Computed values

Task: estimate the r²SCAN+rVV10 result for monoclinic FeYCsS3 [P21/m].
Answer: mean net atomic charge of Cs from Bader analysis 0.82 e, mean net atomic charge of Y from Bader analysis 2.01 e, mean net atomic charge of Fe from Bader analysis 0.93 e and mean net atomic charge of S from Bader analysis -1.26 e

Task: estimate the r²SCAN+U result for orthorhombic FePm3O6 [Cmc21].
Answer: mean net atomic charge of Pm from Bader analysis 2.19 e, mean net atomic charge of Fe from Bader analysis 1.73 e and mean net atomic charge of O from Bader analysis -1.38 e

Task: estimate the DFT-r2SCAN result for monoclinic Sn2In2Ag3 [C2/m].
Answer: mean net atomic charge of Ag from Bader analysis -0.28 e, mean net atomic charge of In from Bader analysis 0.31 e and mean net atomic charge of Sn from Bader analysis 0.11 e

Q: What does DFT-r2SCAN give for tetragonal Rh5Mg2GeP2 [P4/mbm]?
A: The mean net atomic charge of Mg from Bader analysis is 1.66 e, the mean net atomic charge of Rh from Bader analysis is -0.56 e, the mean net atomic charge of Ge from Bader analysis is 0.14 e and the mean net atomic charge of P from Bader analysis is -0.33 e.

Q: What does DFT-r2SCAN give for hexagonal Al2Ni4HfLa [P-6m2]?
A: The mean net atomic charge of La from Bader analysis is 1.35 e, the mean net atomic charge of Hf from Bader analysis is 1.61 e, the mean net atomic charge of Ni from Bader analysis is -1.49 e and the mean net atomic charge of Al from Bader analysis is 1.51 e.

Task: estimate the r²SCAN+U result for MnTa2O6 [P42/mnm].
Answer: mean net atomic charge of Mn from Bader analysis 1.60 e, mean net atomic charge of Ta from Bader analysis 3.05 e and mean net atomic charge of O from Bader analysis -1.28 e

Q: What does DFT-r2SCAN give for tetragonal SnRh2LaP [P4/nmm]?
A: The mean net atomic charge of La from Bader analysis is 1.59 e, the mean net atomic charge of Rh from Bader analysis is -0.63 e, the mean net atomic charge of Sn from Bader analysis is 0.13 e and the mean net atomic charge of P from Bader analysis is -0.46 e.

Task: estimate the r²SCAN+U result for trigonal PuInAcO6 [P-31c].
Answer: mean net atomic charge of In from Bader analysis 1.97 e, mean net atomic charge of Ac from Bader analysis 2.41 e, mean net atomic charge of Pu from Bader analysis 2.67 e and mean net atomic charge of O from Bader analysis -1.18 e

Q: What does DFT-r2SCAN give for orthorhombic InCuPd2 [Pmmn]?
A: The mean net atomic charge of Pd from Bader analysis is -0.45 e, the mean net atomic charge of Cu from Bader analysis is 0.16 e and the mean net atomic charge of In from Bader analysis is 0.74 e.

Task: estimate the r²SCAN+rVV10 result for rhombohedral NiBa2Ge [R3m].
Answer: mean net atomic charge of Ba from Bader analysis 0.80 e, mean net atomic charge of Ni from Bader analysis -0.58 e and mean net atomic charge of Ge from Bader analysis -1.02 e

Task: estimate the DFT-r2SCAN result for LiGdNiPb [F-43m].
Answer: mean net atomic charge of Li from Bader analysis 0.84 e, mean net atomic charge of Gd from Bader analysis 1.26 e, mean net atomic charge of Ni from Bader analysis -0.90 e and mean net atomic charge of Pb from Bader analysis -1.19 e

Q: What does r²SCAN+rVV10 give for AgHgI2 [P-1]?
A: The mean net atomic charge of Ag from Bader analysis is 0.31 e, the mean net atomic charge of Hg from Bader analysis is 0.30 e and the mean net atomic charge of I from Bader analysis is -0.30 e.

Q: What does DFT-r2SCAN give for KLi6TaO6 [R-3m]?
A: The mean net atomic charge of K from Bader analysis is 0.80 e, the mean net atomic charge of Li from Bader analysis is 0.88 e, the mean net atomic charge of Ta from Bader analysis is 3.00 e and the mean net atomic charge of O from Bader analysis is -1.51 e.

Q: What does DFT-r2SCAN give for tetragonal Fe2TaTi [P4/mmm]?
A: The mean net atomic charge of Ti from Bader analysis is 1.30 e, the mean net atomic charge of Ta from Bader analysis is 0.75 e and the mean net atomic charge of Fe from Bader analysis is -1.02 e.

Task: estimate the DFT-r2SCAN result for Zn7Ga5 [C2/m].
Answer: mean net atomic charge of Zn from Bader analysis 0.04 e and mean net atomic charge of Ga from Bader analysis -0.06 e

Task: estimate the DFT-r2SCAN result for trigonal Pd3Rh2Fe4 [P-3m1].
Answer: mean net atomic charge of Fe from Bader analysis 0.69 e, mean net atomic charge of Rh from Bader analysis -0.57 e and mean net atomic charge of Pd from Bader analysis -0.53 e